* Ba3W2O9 [R-3c], O 1s core level, reference: IrO2, in space group 136: DFT (r2SCAN) binding energy from the valence band top 528.07 eV, binding energy shift -1.93 eV, initial state part of the shift -3.33 eV, screening part of the shift 1.40 eV
* stannite SnCdCu2S4 [I-42m, tetragonal], Sn 3d core electrons, reference: white tin, in space group 141: DFT (r2SCAN) binding energy from the valence band top 486.30 eV, binding energy shift 1.40 eV, initial state part of the shift 0.73 eV, screening part of the shift 0.66 eV
* BaSr4O5 [C2/m], Sr 3d5/2 core level: hybrid DFT (HSE06) binding energy from the valence band top 129.39 eV
* tetragonal In2MgGeN4 [I-42m, tetragonal], In 3d core electrons, reference: indium, in space group 139: DFT (r2SCAN) binding energy from the valence band top 442.88 eV, binding energy shift -1.02 eV, initial state part of the shift -2.17 eV, screening part of the shift 1.15 eV